Computed values

Si2N2O glass, reaction Si-O + CH3OH → Si-OCH3 + H-O of one molecule with one Si-O bond, one site picked for a low-lying TS, d(Si–O) = 1.63 Å, ∠Si–O–Si = 122°, attacked Si bound to 3 O + 1 N, leaving O to 2 Si
functional: r2SCAN+rVV10
remark: not checked against measurements; a learned potential made the glass
initial-state energy (molecule next to the bond) referenced to the free gas and the bare glass: -0.70 eV

O vacancy with 2 F atoms added near the interface between amorphous Al2O3 and monolayer WSe2, d_int = 1.7 Å (in a-Al2O3, from interface #1)
functional: r2SCAN+rVV10
remark: one site in one model; not checked against measurements
total detachment energy of 2 F to free atoms at unchanged charge state 0: 11.92 eV
binding energy (positive if bound) relative to 2 free F atoms (Fermi level at the VBM of monolayer WSe2): 11.92 eV
binding energy (positive if bound) relative to 2 free F atoms (Fermi level at mid-gap of monolayer WSe2): 11.92 eV
binding energy (positive if bound) relative to 2 free F atoms (Fermi level at the CBM of monolayer WSe2): 11.92 eV

amorphous HfO2/amorphous SiO2 heterostructure, interstitial O (charge +2; 5.4 Å into the amorphous HfO2 from the interface; nearest its centre are O at 0.0 Å, O at 1.4 Å and O at 1.4 Å) in a stack
functional: PBEsol on HSE06 geometries
remark: atoms' shifts narrowly missed their lab check; one small model of the interface; includes a wider rearrangement of the stack
change in Hf 4f binding energy on introducing the defect (initial-state model, single atom, higher in value of 2 kinds of site 3.3 Å from the defect centre): 0.22 eV
defect-induced O 1s BE shift without final-state effects (mean of 2 atoms 3.3 Å from the defect center): 0.06 eV
initial-state Hf 4f binding energy shift due to the defect, for a single atom 3.4 Å from the defect centre: 0.46 eV

ZnInGaO4 (zinc indium gallium oxide) (space group R3m, #160), Cr_In defect, chemically ordered model, uncharged defects at 1E20/cm³, 3 unpaired e⁻ per defect
functional: HSE06 (partly with r2SCAN force constants) + T-matrix and Boltzmann transport
remark: the same calculation in r2SCAN missed its lab check; leaves out scattering by the defect's spin or reorientation; the real, disordered material conducts heat much less well
lattice thermal conductivity along the c axis at 300 K: 17.1 W m-1 K-1

the reaction Co(acac)2(g) + 9/5 SiH4(g) → Co(s) + 9/5 SiH3OC(CH3)(CHC(CH3)(O))(g) + 1/5 CO2(g) + 4/5 CH4(g), acac: acetylacetonate
functional: RPBE//rev-vdW-DF2
remark: this method missed its lab check, putting depositions too far uphill
electronic energy change of the reaction, ΔE: -1.48 eV
ΔrG at 200 °C, pi = 1 bar for every gas: -1.51 eV
ΔrG at 300 °C, pi = 1 bar for every gas: -1.54 eV
ΔrG at 400 °C, pi = 1 bar for every gas: -1.58 eV

4H-SiC, (Al_Si + O_i) complex, 4H polytype, charge 0, Cs symmetry, local vibrational mode: the highest of 2, mainly a stretch of C-O
functional: r²SCAN
fraction of the mode's kinetic energy on a C atom 1.38 Å from the defect's O atom: 0.54
fractional contribution of the defect's oxygen atom to the kinetic energy of the mode: 0.43
vibration angle of the defect's O atom with respect to the c-axis: 34 °

bixbyite In2O3, (W_In + Zn_In) complex, charge +2, on the In site with 6 O at 2.13 to 2.23 Å, atom: O with 1 W at 1.83 Å and 2 In at 2.37 Å, 1.8 Å from the defect
functional: PBEsol ΔSCF on r2SCAN geometries
remark: such values missed their lab check
O 1s core-level binding energy shift from the defect-free crystal: 1.43 eV

W(110) slab with a p(2×1) array of O adatoms in threefold-coordinated hollows (½ monolayer), adsorbed product of the step SiH3(NiPr2) → SiH3* + NiPr2*, at a coverage of 0.88/nm²
functional: r2SCAN on r2SCAN+rVV10 geometries
remark: the product may have lower forms
Φ (with adsorbate): 4.38 eV

gaseous GeF2(OH)2, name: difluorodihydroxygermane
functional: binary-encounter-Bethe (BEB) theory on G0W0 levels//ωB97X-D3(BJ)
remark: not checked against measurements
15 eV total electron ionisation (EI) cross-section: 0.187 Å²
20 eV total electron ionisation (EI) cross-section: 1.54 Å²
30 eV total electron ionisation (EI) cross-section: 4.24 Å²
50 eV total electron ionisation (EI) cross-section: 7.09 Å²
70 eV total electron ionisation (EI) cross-section: 8.20 Å²
100 eV total electron ionisation (EI) cross-section: 8.60 Å²

the reaction SiI3CH3* → CH3* + SiI3* on Mo/Si-terminated tetragonal MoSi2(110)
functional: rev-vdW-DF2
remark: not checked against measurements
reaction energy relative to isolated adsorbed species, without coadsorbate interactions: 0.31 eV

a Si dangling bond (backed by two Si and one O) with added SH near the interface of Al2O3 on Si(001), 0.6 Å into the Si from interface 2, the lower (001) face of Si against Al2O3
functional: r²SCAN
remark: one site in one model; the site was built around H, so may be tight; a lower structure may be missing; the passivant also bonds to other atoms; not checked against measurements
passivation reaction energy (negative if exothermic) exchanging atoms with orthorhombic S8 and H2 molecules (Fermi level at mid-gap of Si): -2.00 eV
passivation energy with H2S, releasing 1/2 H2 (negative if exothermic, Fermi level at Si midgap): -1.72 eV

the gas-phase dissociation SeMe(NHtBu) → Se(NHtBu) + CH3
functional: CCSD(T)//ωB97X-D3(BJ)
remark: not checked against measurements
bond strength (BDE, 0 K): 2.29 eV

Se_S in a puckered SnS single layer without substrate
functional: HSE06
stable defect charge q (EF = midgap): 0.00 e
only stable defect charge: 0.00 e

ZrN (zirconium nitride) (space group Fm-3m, #225), Pd impurity, Δμi ≤ 0 and vacancy E_f ≥ 0 as the only bounds on the rich limits, no limits from other compounds
functional: RPBE on r2SCAN geometries
remark: not checked against measurements
equilibrium interstitial diffusion activation energy Q in the Zr-rich limit, measured from its lowest-energy site: 5.96 eV
equilibrium interstitial diffusion activation energy Q in the N-rich limit, measured from its lowest-energy site: 6.85 eV

amorphous In-Ga-Zn oxide (In:Ga:Zn = 3:2:1), O atom (neighbours Ga at 1.84 Å (which has 4 O), Ga at 1.92 Å (5 O), In at 2.08 Å (6 O)), defect-free, quenched sample 3
functional: r2SCAN ΔSCF
remark: not checked against measurements; a learned potential made the glass
ΔBE(O 1s) relative to the O mean in the defect-free film: -0.28 eV

a-In–Ga–Zn–O with cation ratio In:Ga:Zn = 4:1:1, O atom (bonded to 2 In, 1 Ga and 1 Zn; 3.11 Å from the defect) at interstitial H (charge +1; as a hydroxyl; nearest metals Ga at 2.7 Å, Ga at 2.7 Å, In at 2.8 Å, In at 2.8 Å and In at 3.0 Å)
functional: LAK on r2SCAN geometries
remark: such values missed their lab check; a learned potential made the glass
electric quadrupole coupling constant C_Q of the O-17 nucleus: 2.24 MHz

a-In–Ga–Zn–O with cation ratio In:Ga:Zn = 10:1:1, O atom (bonded to 3 In and 1 Zn; 3.65 Å from the defect) at an O vacancy holding two H (charge +2; as one H on metal and a hydroxyl; the missing O was bonded to 2 In and 1 Ga; nearest metals Ga at 1.8 Å, In at 2.0 Å, In at 2.3 Å, In at 3.2 Å and In at 3.5 Å)
functional: HSE06 on r2SCAN geometries
remark: such values missed their lab check; a learned potential made the glass
electric quadrupole coupling constant C_Q of the O-17 nucleus: -3.43 MHz

H-terminated Si(100)-(2×1) (one H per dimer atom), etch step (*Si)2(*SiH)Si• + CH3Cl(g) → (*Si)2(*SiH)SiCl + CH3(g) (the dangling bond taking Cl from CH3Cl), 1.18 nm² surface cell
functional: r2SCAN+rVV10
remark: its k-points omit Γ, so the gap may be too wide
HOMO level of the slab before the etch step (E_vac = 0): -5.10 eV
slab LUMO energy vs. vacuum before the reaction step: -3.97 eV
highest occupied energy level of the slab relative to vacuum after the reaction step and removal of any gaseous product: -5.46 eV

wurtzite AlN (space group P63mc, #186), (Sc_Al + V_N) complex, charge 0, spin 1/2, about Cs symmetry, nucleus: Al with 4 N at 1.86 to 1.90 Å, 3.26 Å from the atom with the most spin, mean of 2 alike
functional: PBEsol on HSE06 geometries
remark: the sign means little, as η is near 1
quadrupole coupling constant CQ(²⁷Al): 2.26 MHz

w-ZnO:Be with Be at 8.33% of cation sites, (0001) film, biaxial strain ε = 0%, one Zn44Be4O48 quasirandom cell, lowest-lying unconstrained +P to −P path found, 48 f.u.
functional: r2SCAN+rVV10
remark: not checked against measurements
polarization reversal barrier: 63.9 meV per formula unit

nitrided SiO2 on the polar faces of 4H-SiC, N atom (bonded to 3 Si at 1.78 to 1.80 Å; 2.8 Å from the defect's centre; 1.0 Å into the 4H-SiC from the interface at the C face (000-1) of 4H-SiC) at interstitial H (charge -1; 0.5 Å into the amorphous SiO2 from the interface at the C face (000-1) of 4H-SiC) in a stack
functional: r2SCAN ΔSCF on HSE06 geometries
remark: atoms' shifts narrowly missed their lab check; one small model of the interface; its carriers may lie in a trap of the stack's own; the H stays a proton, with its electrons on the stack's own atoms
binding-energy separation between the N 1s core level and the 4H-SiC VBM (calibrated with one measured line): 396.04 eV

initially unpassivated rhodium (111) surface with fluorine adsorbed to an areal density of 4.0 atoms/nm², reaction 1/2 F2(g) → F(surface), 0.75 nm² surface cell
functional: r2SCAN+rVV10
remark: this method missed its lab check; r2SCAN+rVV10's magnetism here may be an artefact
ΔEr averaged over coverage from 0 to this value: -2.88 eV
average ΔE of reaction over the coverage range from 1.3 per nm² to the present coverage: -2.89 eV

H interstitial near the amorphous Al2O3/amorphous Si3N4 interface, distance to interface 2 = 0.5 Å, in a-Al2O3, CN(O) = 1 at q = +1, CN(Al) = 2 at q = -1
functional: TASK
remark: one site in one model; shallow levels aren't counted; its depth differs with its charge
equilibrium charge state for EF = E_VBM of a-Si3N4: 1 e
stable charge state at the CBM of amorphous Si3N4: -1 e

single adatom of Sn at a step of type A (square microfacet) on Pt(111)
functional: transition-state theory on r2SCAN+rVV10 with PBEsol's prefactor
remark: this method missed its lab check on barriers; the slab's magnetism may be an artefact; the prefactor is assumed, and may be tenfold off
frequency per pathway of exchange descent at the step edge at 25 °C: 250 s⁻¹
frequency per pathway of exchange descent at the step edge at 100 °C: 24000 s⁻¹
frequency per pathway of exchange descent at the step edge at 250 °C: 4.2e+06 s⁻¹
frequency per pathway of exchange descent at the step edge at 400 °C: 7.5e+07 s⁻¹